{"formula": "HgS2Zn", "sg": "No. 123", "xc": "DFT-r2SCAN", "ΔEf [eV per atom]": -0.30}